NaCuHgSnS₄ (#82), on the lattice of AgCuHgSnS4 by PBEsol => lowest zone-centre optic mode frequency (negative when imaginary) 30.84 cm-1